Simulation summary

formula, symmetry, theory, remark, hole eff. mass (directional harmonic avg.) [m_e]
AgBa₂CuO₃, Cm, PBEsol, doubtful, 3.381